Calculated properties

rev-vdW-DF2 run on adsorbed Cl atom on the Si-terminated (110) surface of Mo3Si carrying 8.9 preadsorbed Si per nm², 1.35 nm² cell finished: net Bader charge on the adsorbate = -0.73 e, work function change on adsorption = 0.07 eV, highest harmonic wavenumber of the adsorbate = 323 cm-1
r2SCAN+rVV10 run on CF2 adsorbed on fluorinated hexagonal La2O3(0001) with 15.0 F per nm², coverage 0.83 per nm², intact (remark: one of several forms of this termination; the surface is metastable, as it has a lower form) finished: net Bader charge on the adsorbate = 0.03 e, vacuum level shift on adsorption = -0.23 eV
r2SCAN+rVV10 run on C2H4 adsorbed on bare GaAs(110), coverage 0.74 per nm², intact finished: net Bader charge on the adsorbate = 0.04 e, vacuum level shift on adsorption = -0.37 eV
r2SCAN+rVV10 run on InMe3 adsorbed on 4H-SiC(000-1), with one H on each top C atom, coverage 1.02 per nm², intact finished: net Bader charge on the adsorbate = 0.00 e, vacuum level shift on adsorption = 0.09 eV
rev-vdW-DF2 run on Ru(dmbd)(CO)3 adsorbed on Ru(10-15) precovered with 11.8 H per nm², 1.69 nm² cell, dmbd: 2,3-dimethylbutadiene (remark: an adsorbed state may be short-lived; it may split as it lands) finished: net Bader charge on the adsorbate = -0.92 e, work function change on adsorption = -0.70 eV, highest harmonic wavenumber of the adsorbate = 3082 cm-1
rev-vdW-DF2 run on TaF adsorbate on the silicon-terminated (10-12) face of TaSi2 already covered by 15.7 additional silicon atoms per square nanometer, 1.53 nm² cell (remark: the layer has a lower arrangement that the search missed; the layer is metastable) finished: net Bader charge on the adsorbate = 0.63 e, work function change on adsorption = 0.11 eV, highest harmonic wavenumber of the adsorbate = 588 cm-1
rev-vdW-DF2 run on I adatom on Al/Rh-terminated RhAl(110) at an initial O coverage of 8.9 nm⁻², 1.01 nm² cell (remark: the surface itself rearranges; may include a further rebuilding of the surface) finished: net Bader charge on the adsorbate = -0.45 e, work function change on adsorption = -0.15 eV, highest harmonic wavenumber of the adsorbate = 118 cm-1
rev-vdW-DF2 run on Mo(N(CH3)2)4 adsorbed on the (321) face of molybdenum precovered with 13.2 oxygen atoms per square nanometre, 1.67 nm² cell (remark: the layer has a lower arrangement that the search missed) finished: net Bader charge on the adsorbate = 0.42 e, work function change on adsorption = -1.98 eV, highest harmonic wavenumber of the adsorbate = 3135 cm-1
rev-vdW-DF2 run on atomic H adsorbed on Si-terminated C54-TiSi2(111) precovered with 6.6 I per nm², 1.36 nm² cell (remark: the surface itself rearranges) finished: net Bader charge on the adsorbate = -0.66 e, work function change on adsorption = -0.02 eV, highest harmonic wavenumber of the adsorbate = 1704 cm-1
rev-vdW-DF2 run on SiH2I2 adsorbed on Ni-terminated δ-Ni2Si(100) (axes b < a < c) precovered with 5.7 CO per nm², 1.05 nm² cell (remark: the layer rearranges into a higher form than its reference, and a lower one may exist; it may split as it lands) finished: net Bader charge on the adsorbate = -0.01 e, work function change on adsorption = -0.13 eV, highest harmonic wavenumber of the adsorbate = 2181 cm-1
rev-vdW-DF2 run on SiH2Cl adsorbed on Si-terminated tetragonal WSi2(112) precovered with 9.6 Si per nm², 1.24 nm² cell (remark: the surface itself rearranges) finished: net Bader charge on the adsorbate = -0.15 e, work function change on adsorption = 0.04 eV, highest harmonic wavenumber of the adsorbate = 2124 cm-1
rev-vdW-DF2 run on CH2CCH2 adsorbed on Si-terminated IrSi(011) (axes b < a < c) precovered with 16.5 Si per nm², 1.57 nm² cell (remark: the surface itself rearranges) finished: net Bader charge on the adsorbate = -1.28 e, work function change on adsorption = -0.28 eV, highest harmonic wavenumber of the adsorbate = 3091 cm-1
r2SCAN+rVV10 run on octafluorocyclobutane adsorbed on bare Pd(111), coverage 0.95 per nm², intact finished: net Bader charge on the adsorbate = -0.08 e, work function change on adsorption = -0.23 eV
r2SCAN+rVV10 run on Cl2 on fluorinated monoclinic ZrO2(-111) with 18.0 F/nm², coverage 0.75 per nm², intact (remark: the surface is metastable, as it has a lower form) finished: net Bader charge on the adsorbate = 0.03 e, vacuum level shift on adsorption = -0.18 eV
rev-vdW-DF2 run on cyclo-CCCH2CH2CCCHCH adsorbed on Ir(100) finished: net Bader charge on the adsorbate = -0.63 e, work function change on adsorption (one adsorbate per 1.19 nm²) = -0.99 eV, highest harmonic wavenumber of the adsorbate = 3064 cm-1
rev-vdW-DF2 run on H2/Al-terminated Al3Ta(110) with an H precoverage of 21.5 nm⁻², 1.4 nm² cell (remark: the layer is metastable) finished: net Bader charge on the adsorbate = 0.00 e, work function change on adsorption = -0.01 eV, highest harmonic wavenumber of the adsorbate = 4260 cm-1
rev-vdW-DF2 run on Si3H8/N(CH3)2-covered tetragonal MoSi2(112) (Si-terminated, 4.0 N(CH3)2/nm²), 1.24 nm² cell finished: net Bader charge on the adsorbate = 0.00 e, work function change on adsorption = 0.10 eV, highest harmonic wavenumber of the adsorbate = 2166 cm-1
rev-vdW-DF2 run on Co(CO)2 adsorbed on Al/Co-terminated CoAl(110) precovered with 6.6 CO per nm², 0.91 nm² cell (remark: the program warned about an electronic state; the layer rearranges into a higher form than its reference, and a lower one may exist) finished: net Bader charge on the adsorbate = -0.99 e, work function change on adsorption = 0.24 eV, highest harmonic wavenumber of the adsorbate = 2002 cm-1
rev-vdW-DF2 run on atomic H adsorbed on Al-terminated RuAl(100) precovered with 3.1 (Cp) per nm², 1.61 nm² cell finished: net Bader charge on the adsorbate = -0.73 e, work function change on adsorption = 0.11 eV, highest harmonic wavenumber of the adsorbate = 1618 cm-1
rev-vdW-DF2 run on CH3C(CH)N/NiSi(010) (Ni/Si-terminated, axis convention b < a < c) finished: net Bader charge on the adsorbate = -2.03 e, work function change on adsorption (one adsorbate per 1.16 nm²) = -0.45 eV, highest harmonic wavenumber of the adsorbate = 3042 cm-1
r2SCAN+rVV10 run on AlEt3 adsorbed on Si0.5Ge0.5(100)-(2×1), with one Cl on each dimer atom, coverage 0.82 per nm², intact (remark: one random arrangement of the alloy; at best metastable, as a reacted form is lower in r2SCAN+rVV10) finished: net Bader charge on the adsorbate = 0.02 e, vacuum level shift on adsorption = 0.22 eV
r2SCAN+rVV10 run on pyridine adsorbed on AlN(0001), with three F for every four top Al atoms, coverage 1.00 per nm², intact (remark: the slab has an unscreened polarization field; a bond of the surface opens) finished: net Bader charge on the adsorbate = 0.06 e, vacuum level shift on adsorption = -0.37 eV
rev-vdW-DF2 run on Hf(CH3O)(MeCp)2N adsorbed on Hf/N-terminated HfN(100) finished: net Bader charge on the adsorbate = -1.29 e, work function change on adsorption (one adsorbate per 1.54 nm²) = -0.10 eV, highest harmonic wavenumber of the adsorbate = 3165 cm-1
r2SCAN+rVV10 run on AsH3 adsorbed on bare monoclinic HfO2(001), coverage 0.95 per nm², intact (remark: the surface is metastable, as it has a lower form) finished: net Bader charge on the adsorbate = 0.08 e, vacuum level shift on adsorption = -0.62 eV